Computed values

Formula & Symmetry & Case & Theory & Remark & Result \\
\hline
Ta4Ga2C & - & (100) film, about 7 Å thick (on the ordered crystal's own axes), with Zr for the outermost Ta & DFT-r2SCAN & - & work function 3.9 eV \\
La5PSb4 & I4/mmm & (100) face, 9.0 Å film & DFT (LDA) & doubtful & work function 3.7 eV \\
Mg2GaPN4 & Pmn21 & - & DFT-r2SCAN & - & mean electron effective mass 0.32 m_e \\
MoAs & P-6m2 & - & DFT-PBEsol & - & volume 16 Å³/atom \\
FeIrCo4 & Pmmm & (110) face, 6.2 Å film & HSEsol & not the ground state; doubtful & work function 5.1 eV \\
Mo2C & Pnnm & (010) face, 7.8 Å film & DFT-HSE06 & - & density of states within about 0.2 eV of the Fermi level 0.622 states/eV per atom \\
MnFe3Co3Pt & P4mm & substitutional Ag on the Mn site (Ag_Mn), 1 in 4 & DFT-r2SCAN & not the ground state & density of states within about 0.4 eV of the Fermi level 0.812 states/eV per atom; spin polarisation near the Fermi level -61.96 %; net spin moment of the cell 66.47 μB; largest spin moment on one atom 3.551 μB \\
CaMg3La2Pt4 & C222 & - & SCAN+rVV10 & - & formation energy -1.0 eV/atom \\
MgTaPt2 & P4/mmm & (110) face, 12.1 Å film & DFT-r2SCAN & - & surface energy 2.1 J/m2 \\
Heusler FeCo2Ga & - & substitutional Pb on the Ga site (Pb_Ga), 1 in 8 & DFT-PBEsol & - & substitution energy 2.6 eV \\
Zr2AgSe4 & I4_1/amd & substitutional Li on the Ag site (Li_Ag), 1 in 4 & DFT-PBEsol & - & substitution energy -1.9 eV \\
AlBAs2 & R3m & (11-20) face, 7.3 Å film & DFT (LDA) & doubtful: it includes the strain energy of another functional's geometry & surface energy 0.8 J/m2 \\